First-principles data

crystal & system & theory & remark & core-level N 1s binding-energy shift (relative to N bonded to 2 C and Si in gaseous SiH3(NMe2)) [eV] \\
\hline
bare a-InGaZnO$_{4}$ & N atom (in C2H8NSi; bonded to 2 C and Si, and to Zn of the surface) of reacted SiH3(NMe2) (split into C2H8NSi (on O and Zn) and H (on Ga)), coverage 0.86 × 10¹⁴ cm⁻² & HSE06 ΔSCF on r²SCAN+rVV10 geometries & not checked against measurements; one small patch, and a learned potential made the glass; other products may be lower & 1.26 \\